Calculated properties

## BaAu₂Sn₄ (space group P4₂/mnm)
DFT-r2SCAN results
Ba 5p PDOS per atom integrated over occupied states: 6.0
centroid of the occupied Ba 5p PDOS (EF = 0): -13.98 eV
Au 5d PDOS per atom integrated over occupied states: 9.7
centroid of the occupied Au 5d PDOS (EF = 0): -4.91 eV
Sn 5s PDOS per atom integrated over occupied states: 1.7
centroid of the occupied Sn 5s PDOS (EF = 0): -6.86 eV

## Zr3PtC (space group Imma)
DFT-r2SCAN results
Zr 4d PDOS per atom integrated over occupied states: 2.9
centroid of the occupied Zr 4d PDOS (EF = 0): -2.50 eV
Pt 5d PDOS per atom integrated over occupied states: 8.8
centroid of the occupied Pt 5d PDOS (EF = 0): -3.92 eV
C 2p PDOS per atom integrated over occupied states: 3.4
centroid of the occupied C 2p PDOS (EF = 0): -3.21 eV

## Ca₃ZnAl₃ (space group C2/m)
DFT-r2SCAN results
Zn 3d PDOS per atom integrated over occupied states: 10
centroid of the occupied Zn 3d PDOS (EF = 0): -7.26 eV
Al 3p PDOS per atom integrated over occupied states: 3.1
centroid of the occupied Al 3p PDOS (EF = 0): -1.67 eV

## Pd₉Sn₂Sb (space group P4/mmm)
DFT-r2SCAN results
Pd 4d PDOS per atom integrated over occupied states: 9.4
centroid of the occupied Pd 4d PDOS (EF = 0): -3.14 eV
Sn 5s PDOS per atom integrated over occupied states: 1.4
centroid of the occupied Sn 5s PDOS (EF = 0): -7.95 eV
Sn 5p PDOS per atom integrated over occupied states: 2.4
centroid of the occupied Sn 5p PDOS (EF = 0): -4.58 eV

## Ca₂Au₃ZnGe₄ (space group P4̄m2)
DFT-r2SCAN results
Ge 4p PDOS per atom integrated over occupied states: 3.3
centroid of the occupied Ge 4p PDOS (EF = 0): -3.29 eV

## BaNi2S3 (space group P41212)
DFT-r2SCAN results
Ba 5p PDOS per atom integrated over occupied states: 6.0
barycentre of the filled part of the Ba 5p band referenced to the valence band edge Ev: -13.05 eV
Ni 3d PDOS per atom integrated over occupied states: 8.7
barycentre of the filled part of the Ni 3d band referenced to the valence band edge Ev: -1.64 eV
S 3p PDOS per atom integrated over occupied states: 4.9
barycentre of the filled part of the S 3p band referenced to the valence band edge Ev: -3.50 eV

## PtCuSb (space group Cmce)
DFT-r2SCAN results
Pt 5d PDOS per atom integrated over occupied states: 9.1
centroid of the occupied Pt 5d PDOS (EF = 0): -3.74 eV
Cu 3d PDOS per atom integrated over occupied states: 9.7
centroid of the occupied Cu 3d PDOS (EF = 0): -2.81 eV
Sb 5s PDOS per atom integrated over occupied states: 1.7
centroid of the occupied Sb 5s PDOS (EF = 0): -9.66 eV

## clinoatacamite (Cu₂(OH)₃Cl)
r2SCAN+U results
Cl 3p PDOS per atom integrated over occupied states: 5.6
barycentre of the filled part of the Cl 3p band referenced to the valence band edge Ev: -1.62 eV